According to r2SCAN+U, K₂FeNpO₆ (No. 225) has a magnetization M of 0.00 μ_B/atom.